First-principles data

At the HSE06 level, a missing Ge atom close to the HfO2/Ge(001) heterointerface (on the Ge side, 3.2 Å from interface 1 (HfO2 on the top (001) face of Ge), site with 4 Ge nearest neighbors) (remark: one site in one model; one charge is only metastable; includes a wider rearrangement of the stack; an unsure charge correction; this method missed its lab check) shows an unrelaxed charge transition level (+3 → +2, initial-state geometry) with respect to the valence band top of Ge of 0.17 eV, an E_rel (q: +3 → +2, after the vertical transition) of 0.19 eV, an unrelaxed charge transition level (+2 → +3, initial-state geometry) with respect to the valence band top of Ge of -0.23 eV, an E_rel (q: +2 → +3, after the vertical transition) of 0.22 eV and a mass-weighted atomic displacement on charge capture or emission, ΔQ (+3/+2) of 4.8 amu^½ Å.